Computed values

formula  system  functional  remark  result
amorphous SiO2 with 4.1 OH per nm²  reaction [C2H3O2]* + Ru(dmpd)2 → dmpd* + [C2H3O2]Ru(dmpd) (Ru(dmpd)2 = bis(2,4-dimethylpentadienyl)ruthenium) at a full inhibitor layer of acetic acid (bound by AcOH + OH* → C2H3O2* + H2O; 3.4 per nm²), less one molecule per cell,, 1.45 nm² cell, gas at 10 Pa  transition-state theory on optB88-vdW//r2SCAN+rVV10  not checked against measurements; a higher saddle may lie on the way; a lower path may exist; a spectator ligand has slipped on or left its metal; from a constrained structure, not a true saddle; one patch of a glass that a learned potential made; the slab has a lower form; with estimated vibrations  log₁₀ of the net reaction rate per surface site (s⁻¹) at 150 °C, side reactions ignored -37.3; log₁₀ of the net reaction rate per surface site (s⁻¹) at 250 °C, side reactions ignored -30.5; log₁₀ of the net reaction rate per surface site (s⁻¹) at 350 °C, side reactions ignored -25.9
amorphous Si₃N₄, surface groups: 4.3 NH₂/nm² + 4.3 NH/nm²  reaction N-[C3H7Cl2Si]* + HfCp(NMe2)3 → N-Hf(C5H5)(NMe2)2* + [C3H7Cl2Si]NMe2 (HfCp(NMe2)3 = (cyclopentadienyl)tris(dimethylamido)hafnium) at a full inhibitor layer of trichloro(propyl)silane (bound by Si(nPr)Cl3 + H* → SiC3H7Cl2* + HCl; 2.6 per nm²), 1.16 nm² supercell, gas pressure 10 Pa  transition-state theory on optB88-vdW//r2SCAN+rVV10  not checked against measurements; from a constrained structure, not a true saddle; its edge-sharing tetrahedra may be unusually reactive; one patch of a glass that a learned potential made; the final products' energy is unknown; the slab has a lower form; with estimated vibrations  log₁₀ of the net reaction rate per surface site (s⁻¹) at 150 °C, side reactions ignored -78.8; log₁₀ of the net reaction rate per surface site (s⁻¹) at 250 °C, side reactions ignored -64.6; log₁₀ of the net reaction rate per surface site (s⁻¹) at 350 °C, side reactions ignored -54.9
non-crystalline Al₂O₃ with 7.2 surface OH groups per square nanometer  reaction [C6H5S]* + MoCl5 → Cl* + [C6H5S]MoCl4 at a full inhibitor layer of benzenethiol (bound by PhSH + OH* → C6H5S* + H2O; 2.7 per nm²), less one molecule per cell,, 1.11 nm² supercell, gas pressure 10 Pa  transition-state theory on rev-vdW-DF2//r2SCAN+rVV10  not checked against measurements; an unconfirmed saddle; one patch of a glass that a learned potential made; the slab has a lower form; with estimated vibrations  log₁₀ of the net reaction rate per surface site (s⁻¹) at 250 °C, side reactions ignored 4.1; log₁₀ of the net reaction rate per surface site (s⁻¹) at 400 °C, side reactions ignored 3.5; log₁₀ of the net reaction rate per surface site (s⁻¹) at 550 °C, side reactions ignored 2.6
clean Ru(0001)  reaction Hf(OiPr)4 → C12H27HfO4* + H* (by C-H scission; Hf(OiPr)4 = tetraisopropoxohafnium), 1.57 nm² supercell, gas pressure 10 Pa  transition-state theory on optB88-vdW//r2SCAN+rVV10  r2SCAN+rVV10 missed its lab check on sticking probabilities; assumes that the H is carried off; with estimated vibrations  log₁₀ of the net reaction rate per surface site (s⁻¹) at 150 °C, side reactions ignored 4.1; log₁₀ of the net reaction rate per surface site (s⁻¹) at 250 °C, side reactions ignored 4.1; log₁₀ of the net reaction rate per surface site (s⁻¹) at 350 °C, side reactions ignored 4.0; log₁₀ of the net reaction rate per surface site (s⁻¹) at 450 °C, side reactions ignored 4.0